WSiC2 (11-20) (No. 160), 9.3 Å thin film by DFT-LDA → density of states within about 0.2 eV of the Fermi level 0.412 states/eV per atom
Hf4PtCd, (100)-oriented film, ~12 Å slab cut parallel to the {001} planes of the tetragonal parent structure by r²SCAN → density of states within about 0.2 eV of the Fermi level 0.959 states/eV per atom
MnFeP2 (010) (No. 31), 10.4 Å thin film by GGA-PBEsol → density of states within about 0.2 eV of the Fermi level 0.813 states/eV per atom, spin polarisation near the Fermi level -25.48 %, largest spin moment on one atom 1.802 μB
Ga2Se2Te (No. 166), 2D slab, 2L by rev-vdW-DF2 → density of states within about 0.2 eV of the Fermi level 0.291 states/eV per atom
TaWS2Se2 (No. 6), 2D slab, 1 ML by GGA-PBEsol → density of states within about 0.2 eV of the Fermi level 0.494 states/eV per atom
GaAlSb2 (Cm), (010) surface, 11.0 Å film by WC → density of states within about 0.2 eV of the Fermi level 0.282 states/eV per atom
hcp Au by revPBE+D3(BJ) (remark: doubtful) → density of states within about 0.2 eV of the Fermi level 0.305 states/eV per atom
NbW3S8 (No. 8), 2D slab, 2L by PBE+D3(BJ) → density of states within about 0.2 eV of the Fermi level 0.324 states/eV per atom
MoFeAl (100) (No. 107), 7.1 Å thin film by GGA-PBE (remark: doubtful) → density of states within about 0.2 eV of the Fermi level 0.982 states/eV per atom
HfTaNbC3 (Imm2), (010) surface, 9.0 Å film by GGA-PBEsol → density of states within about 0.2 eV of the Fermi level 0.230 states/eV per atom
InGaBi2 (11-20) (No. 166), 6.4 Å thin film by r²SCAN (remark: doubtful) → density of states within about 0.2 eV of the Fermi level 0.500 states/eV per atom
Ag2InSn (010) (No. 11), 7.4 Å thin film by r²SCAN → density of states within about 0.2 eV of the Fermi level 0.386 states/eV per atom
Al2PbGeI2 (No. 156), 2D slab, 1 ML by PBE+D3 → density of states within about 0.2 eV of the Fermi level 0.350 states/eV per atom
TaW (010) (No. 10), 15.9 Å thin film by GGA-PBEsol → density of states within about 0.2 eV of the Fermi level 0.823 states/eV per atom
RuNiAl4 (R-3m), (11-20) surface, 6.1 Å film by DFT-LDA → density of states within about 0.2 eV of the Fermi level 0.521 states/eV per atom
tetragonal WSi2 (001), 15.7 Å thin film by WC → density of states within about 0.2 eV of the Fermi level 0.368 states/eV per atom
RhSi, (010)-oriented film, approximately 9 Å thick by DFT-LDA → density of states within about 0.2 eV of the Fermi level 0.310 states/eV per atom
MnP-type PdSi (Pnma), (100) surface, 11.1 Å film by GGA-PBE → density of states within about 0.2 eV of the Fermi level 0.367 states/eV per atom
MgSiTe3 (R3m), sheet, 1 layer by r²SCAN → density of states within about 0.2 eV of the Fermi level 0.400 states/eV per atom
YTaSi2 (Pmc21), (010) surface, 10.6 Å film by GGA-PBE → density of states within about 0.2 eV of the Fermi level 0.582 states/eV per atom
Ni2Cu5 (100) (No. 12), 4.0 Å thin film by AM05 (remark: doubtful) → density of states within about 0.2 eV of the Fermi level 0.916 states/eV per atom
Ni2AuSn (001) (No. 63), 8.6 Å thin film by GGA-PBEsol → density of states within about 0.2 eV of the Fermi level 0.692 states/eV per atom
CaAg (100) (No. 63), 8.2 Å thin film by PBE+D3(BJ) (remark: doubtful) → density of states within about 0.2 eV of the Fermi level 0.631 states/eV per atom
PdNiIn3 (No. 156) by revPBE → density of states within about 0.2 eV of the Fermi level 0.305 states/eV per atom